Computed values

(0001)-oriented wurtzite Al₀.₆₇Sc₀.₃₃N between shorted (110)-oriented molybdenum electrodes, 8 cation planes thick, ordered alloy with zigzag chains of the rarer cation, bcc Mo strained to fit the film, abrupt single-domain model, with Ru in place of the metal of the electrode's first plane at its top interface, polarized away from the top interface | RPBE on r²SCAN+rVV10 geometries (remark: the same calculation in HSE06 missed its lab check; an electrode reconstructed) | electron barrier Φe at the interface with negative bound polarization charge 1.40 eV | electron barrier height for polarization directed toward the interface 1.20 eV | p-type SBH (polarization away from the interface) 1.52 eV | hole SBH at the interface on the head side of the polarization vector 1.71 eV